{"compound": "P-3m1 HfTe2(0001) on top of P42/mnm SnO2(110)", "method": "r²SCAN+rVV10", "remark": "this method failed a lab check: work of separation", "interfacial work of separation [J/m2]": 0.41}